Simulation summary

non-crystalline In–Ga–Zn oxide with [In]:[Ga]:[Zn] = 3:2:1, O atom (bonded to 4 In; 3.15 Å from the defect) at interstitial H (charge -1; as H on metal; nearest metals Ga at 1.5 Å, In at 2.3 Å, Ga at 3.4 Å, Ga at 3.7 Å and Zn at 3.8 Å) by LAK on r2SCAN geometries (remark: such values missed their lab check; a learned potential made the glass; usually not the lowest form at this charge; includes a lasting rearrangement of the glass) → NQCC C_Q for ¹⁷O -2.49 MHz
argutite (GeO2), interstitial palladium atom (Pd(i)), ground-state configuration along the migration path by DFT (r2SCAN) (remark: not checked against measurements) → lowest principal value of the elastic dipole tensor for q = +2, E_F = E_VBM (positive = expansive) 17.1 eV, intermediate principal value of the force dipole tensor (elastic dipole, positive for dilation of the crystal) in the +2 charge state, E_F at the valence band top 27.9 eV, P_max(q = +2, E_F = E_VBM), largest eigenvalue of the elastic dipole tensor (positive = expansion) 44.5 eV
Sb_4 on clean Si(100)-p(2×2) with buckled dimers, putative global minimum, unreacted with the surface by DFT-PBEsol (remark: the same calculation in r2SCAN+rVV10 missed its lab check; the intact adatom is only metastable) → cluster binding energy per atom vs. separated adatoms on the surface (positive = bound) 0.48 eV, detachment energy of one atom to an isolated adatom 1.24 eV
wurtzite AlN [P6_3mc, no. 186], silicon–vacancy defect pair (Si(Al)–V(N)), net magnetization 1 μB (q = +3), 0 μB (q = +2), metastable geometry for q = +3 by DD-r2SCAN (remark: one charge is never the lowest (negative U); the pair isn't bound at some charges; such values missed their lab check) → luminescence band width at 0 K for capture of an electron by the defect with charge +3 0.54 eV
clean (001)-oriented monoclinic HfO2 surface, surface Hf atom (bonded to 4 O, and to F of the adsorbate; 0.6 Å below the adsorbate-free surface's top heavy atom) beside reacted MoF6 (split into F4Mo (on Hf and O) and 2 × F (on Hf)), coverage = 0.95/nm2 by r2SCAN ΔSCF on r2SCAN+rVV10 geometries (remark: its lab check passed, but had no case like this; the surface is metastable, as it has a lower form; other products may be lower; less sure for a transition metal in a compound) → Hf 4f7/2 chemical shift referenced to the substrate's own Hf 4f7/2 line 0.10 eV, initial-state contribution to the Hf 4f7/2 core-level shift relative to the substrate peak -0.28 eV, Hf 4f7/2 core-level shift from the substrate line (final-state part only) 0.38 eV
Ga segregated to the coincidence interface between Mo(110) and TiN(001), one solute per 0.84 nm² of interface, lattice-matched at 12:10 surface cells with a 26.2° twist, mismatch strain of -1.9% and -4.1% taken up by TiN by RPBE (remark: the same calculation in r2SCAN missed its lab check; an idealized interface, with no sites tried inside the TiN; the fracture surfaces are metastable) → free-surface minus interface segregation energy per solute atom (Rice-Wang, negative = embrittling), with the solute on the Mo fracture surface -1.81 eV
MgZnO2 [Pmc21], interstitial Ta, an ordered alloy by DD-RSH-CAM (remark: a lower state may be missing; spin-orbit coupling matters here, and is left out; less sure for a partly filled d or f shell; the host's gap may be too wide; the guest may have taken a host atom's site; this method missed its lab check) → (+3/+1) thermodynamic transition level above the valence band edge 4.80 eV, (+3/+1) thermodynamic transition level below the conduction band edge 0.93 eV
gas-phase formation of WBr4I and HBr from WBr5 and HI by protonolysis by ωB97X-D3(BJ) → change in entropy from reactants to products at 298 K and 1 bar 0.3 J/(mol K), change in zero-point energy on reaction 1.0 kJ/mol